Compound	Case	Theory	Remark	Standard Gibbs energy change at 25 °C [kJ/mol]
the aqueous conversion of [Co(S2O3)(H2O)5] (octahedral, quartet, ligand bound by 1 S) to [Co(S2O3)(H2O)4] (octahedral, quartet, ligand bound by 1 S and 1 sulfuryl O)	balanced by liquid water; ligand, in any protonation state: thiosulfate	PBE0-D3(BJ)/SMD//B3LYP-D4 with no outer waters	not checked against measurements	3.8